Calculated properties

GeSi2N4 [Cc], neutral N vacancy (site 1 of 4), 28-atom cell, from the pure elements by DFT-PBE (remark: doubtful) → defect formation enthalpy ΔHf 3.8 eV
rhombohedral ordered Zr0.5Ti0.5N [R-3m], neutral N monovacancy (V_{N}) (next to 6 Zr), vs. pure elements, 32 atoms/cell by MACE-MPA-0 (machine-learned potential) → defect formation enthalpy ΔHf 3.0 eV
trigonal TaSn2S6 [P-3m1], neutral Sn-on-S antisite (Sn_{S}) (site 1 of 3), vs. pure elements, 36 atoms/cell by PET-MAD-S 1.6 (machine-learned potential) (remark: doubtful: it includes the strain energy of another functional's geometry) → defect formation enthalpy ΔHf 2.7 eV
trigonal Hf3TaSe7Te [P3m1], neutral Se monovacancy (V_{Se}) (site 5 of 7), vs. pure elements, 36 atoms/cell by rVV10 → defect formation enthalpy ΔHf 3.6 eV
monoclinic ordered Sn0.125Si0.875C [Cm], neutral C monovacancy (V_{C}) (site 1 of 8), vs. pure elements, 32 atoms/cell by DFT-PBEsol (remark: doubtful: the cell, or its vacuum, may be too small for this result) → defect formation enthalpy ΔHf 2.7 eV
SnGe2SeTe2 [P3m1], neutral Se-on-Ge antisite (next to 6 Te), 24-atom cell, from the pure elements by DFT (LDA) (remark: doubtful) → defect formation enthalpy ΔHf 1.2 eV
rhombohedral ordered In0.25Ga0.5Al0.25P [R3m], neutral P monovacancy (V_{P}) (next to 3 Al and 1 Ga), vs. pure elements, 32 atoms/cell by PET-OMat-S (machine-learned potential) → defect formation enthalpy ΔHf 3.7 eV
tetragonal LiMnAs [P4/nmm], neutral As monovacancy (V_{As}), vs. pure elements, 24 atoms/cell by DFT-PBEsol (remark: not the ground state) → defect formation enthalpy ΔHf 3.3 eV
rhombohedral Cd7S5Te2 [R3m], neutral S monovacancy (V_{S}) (site 2 of 5), vs. pure elements, 42 atoms/cell by r2SCAN+rVV10 (remark: doubtful: it includes the strain energy of another functional's geometry) → defect formation enthalpy ΔHf 2.5 eV
RuPdSi4 [R-3m], neutral H interstitial, 24-atom cell, from the pure elements by DFT-PBE → defect formation enthalpy ΔHf 0.3 eV
CaGa4O7 [C2/c], neutral Ga vacancy (site 2 of 2), 24-atom cell, from the pure elements by DFT-PBE → defect formation enthalpy ΔHf 9.4 eV
trigonal ScInCS [P3m1], neutral S monovacancy (V_{S}), vs. pure elements, 36 atoms/cell by AM05 (remark: doubtful: it includes the strain energy of another functional's geometry) → defect formation enthalpy ΔHf 3.5 eV